Simulation summary

Task: estimate the the study of doping limits (r2SCAN+rVV10, against HSE06's band edges) result for LiIn(IO3)4 [P-1].
Answer: EC − EF at the n-type doping limit 2.04 eV and p-type dopability limit above the valence band edge 2.02 eV

Q: What does the study of doping limits (r2SCAN, against HSE06's band edges) give for HgZn4Te5 [R3m]?
A: The EC − EF at the n-type doping limit is 0.49 eV and the p-type dopability limit above the valence band edge is -0.52 eV.

Task: estimate the the study of doping limits (r2SCAN+rVV10, against HSE06's band edges) result for SrEr2Se4 [Pnma].
Answer: EC − EF at the n-type doping limit -0.60 eV and p-type dopability limit above the valence band edge -0.38 eV

Q: What does the study of doping limits (r2SCAN, against HSE06's band edges) give for BaZnS2 [Pnma]?
A: The EC − EF at the n-type doping limit is 0.36 eV, the p-type dopability limit above the valence band edge is 0.01 eV and the larger of the n-type and p-type doping limits is 0.36 eV.